{"formula": "HfSnO4", "sg": "Cmmm", "case": "(010) facet, film 3.4 angstroms in thickness", "xc": "GGA-PBE", "work function φ [eV]": 5.91}
{"formula": "orthorhombic OsB2", "sg": "Pmmn", "case": "(100) surface, 8.6 Å film", "xc": "GGA-PBE", "remark": "doubtful: it includes the strain energy of another functional's geometry", "E_surf [J m⁻²]": 2.45}
{"formula": "HfCd", "case": "(110) surface slab, t_film ≈ 9 Å, surface ∥ parent {100}_cubic, outermost Cd → Li", "xc": "r²SCAN", "work function φ [eV]": 3.45}
{"formula": "ZnSiPAs", "sg": "R3m", "case": "(11-20) facet, film 9.7 angstroms in thickness", "xc": "SevenNet-l3i5 (machine-learned potential)", "E_surf [J m⁻²]": 0.33}